Computed values

Crystal & Symmetry & System & Method & Remark & Result \\
\hline
CaO2 & Pa-3 & - & SevenNet-l3i5 (machine-learned potential) & - & volume 13.6 Å3/atom \\
Sr2Ag4In3Al & P-4m2 & neutral In-on-Ag antisite (site 1 of 3), 30-atom cell, from the pure elements & r2SCAN & - & defect formation energy -0.41 eV \\
Pt$_2$SnSe$_6$ & P-31m & nanosheet, 2 layers & mBEEF & - & direction-averaged hole mass m$_h$ (harmonic mean) 1.060 mₑ \\
NiTiHf$_2$ & P4/mmm & Zr$_{Hf}$, 1 in 16 & PBEsol & - & DOS within ~0.4 eV of E$_F$ 1.051 states/eV per atom \\
Ga$_4$Cu$_5$Mg$_2$ & Fmmm & V$_{Cu}^{0}$ (site 3 of 3), 33-atom cell & LDA & - & DOS within ~0.4 eV of E$_F$ 0.276 states/eV per atom \\
Hg3Zn2Te5 & F222 & As substituting for Te (site 2 of 3), 1 in 15 & BEEF-vdW & doubtful: it includes the strain energy of another functional's geometry & substitution energy 1.01 eV \\
AlB2-type tungsten diboride & P6/mmm & - & WC & - & DOS within ~0.4 eV of E$_F$ 0.437 states/eV per atom \\
SnPbSeTe & P2/m & S$_{Te}$ (next to 2 Pb and 4 Sn), 25% S & B3LYP & - & calculated largest gap near E$_F$ 0.594 eV; calculated highest occupied to lowest unoccupied eigenvalue gap 0.594 eV \\
BiCoLa$_3$ & R-3m & Al$_{Co}$, 1 in 7 & r2SCAN & - & substitution energy 1.82 eV \\
Ga$_4$In$_2$P$_5$As & R3 & - & r2SCAN & - & cell parameter a 6.885 angstrom; length of lattice vector c 19.64 angstrom \\
Hf5Zn & P4/mmm & - & MACE-MPA-0 (machine-learned potential) & - & volume 20.9 Å3/atom \\
MoTe2 & - & Nb substituting for Mo in a sheet, 1 in 12 & LDA & - & calculated largest gap near E$_F$ 0.996 eV; calculated highest occupied to lowest unoccupied eigenvalue gap 0.000 eV \\